Calculated properties

MnRhPtAl [F-43m, no. 216] was studied in WC, where its magnetic moment per atom equals 1.12 μ_B/atom.

The (100) facet of FeCo4Ni8 [C2/m, no. 12] (11.6-Å-thick slab) was studied in DFT-LDA (remark: doubtful: it includes the strain energy of another functional's geometry), where its specific surface energy equals 3.49 J m⁻².

Within r²SCAN, Sr5Nb3VO15 [P3m1] (remark: doubtful) is found to have a hole effective mass m_h* harmonically averaged over directions of 1.412 m_e.

Within r²SCAN, the (100) facet of Cu2GeS3 [Imm2, no. 44] (3.7-Å-thick slab) is found to have an E_vac − E_CBM of 3.99 eV.

CoIn2 [I4/mcm, no. 140] was studied in MACE-MPA-0 (machine-learned potential), where its bulk modulus B equals 72 GPa.

Within r²SCAN, a substitutional ruthenium impurity at the iridium site (RuIr) in MgMoIr2 [P4/mmm, no. 123] (1-in-16 replacement) is found to have a substitution energy of 0.82 eV.

Within GGA-PBEsol, Ru2PdNiGe4 [Pm, no. 6] is found to have a mean atomic volume of 14.5 Å³/atom.

The neutral zirconium self-interstitial (Zr_i) in Zr4GaSi [I422, no. 97] (24-atom simulation cell) was studied in r²SCAN+D3(BJ), where its mean density of states in a window of roughly ±0.4 eV centred on E_F equals 0.625 states/eV per atom.

Within HSE, a substitutional scandium impurity at the copper site (ScCu) in stannite Cu2CdSnSe4 [I-42m, no. 121] (1-in-10 replacement) (remark: doubtful) is found to have a calculated max. energy gap near E_F of 0.539 eV. Experiment gives undoped Cu2CdSnSe4 (I-42m) a band gap of 0.9 eV.

Bi2SeS3 [Cm] was studied in r²SCAN+D3(BJ) (remark: doubtful), where its electron effective mass equals 0.39 m_e.

Within GGA-PBEsol, a substitutional zinc impurity at the germanium site (ZnGe) in Mn2Ge [P63/mmc, no. 194] (1-in-12 replacement) is found to have a mean density of states in a window of roughly ±0.4 eV centred on E_F of 0.971 states/eV per atom, a spin polarization near E_F of -7.77 %, a total spin moment per cell of 49.6 μB and a highest spin magnetic moment among all atomic sites of 2.333 μB.

Within HSE, the (100) facet of FrTl2Cl3 [I4/mmm, no. 139] (9.4-Å-thick slab) is found to have a calculated E_g (direct) of 4.403 eV.

The (110) facet of IrRh3 [Pmmm, no. 47] (8.8-Å-thick slab) was studied in HSEsol+SOC (remark: doubtful: it includes the strain energy of another functional's geometry), where its specific surface energy equals 2.66 J m⁻².

Within HSE, a neutral barium antisite on the indium site (BaIn) in BaInO3 [Pm-3m, no. 221] (supercell size: 35 atoms, reference: pure elements) (remark: doubtful: it includes the strain energy of another functional's geometry) is found to have a defect formation enthalpy ΔH_f of 0.64 eV.

Within HSE, the (111) facet of Cs2CeI6 [Fm-3m, no. 225] (6.8-Å-thick slab) is found to have a calculated E_g (direct) of 2.040 eV.

Co5Pt4 [I4/mmm, no. 139] was studied in PBEsol+DMFT, where its largest screened d-shell local moment in the paramagnetic phase equals 1.260 μB, its largest instantaneous d-shell magnetic moment equals 1.795 μB and its quasiparticle mass enhancement equals 2.814.